Compound & Space group & Method & Remark & Result \\
\hline
Ti8CoPd3 & P4/mmm & r²SCAN & doubtful: it includes the strain energy of another functional's geometry & heat of formation -0.41 eV/atom \\
V$_2$Pt$_3$ & I4/mmm, #139 & GGA-PBEsol & - & atomic volume 14.0 A^3/atom \\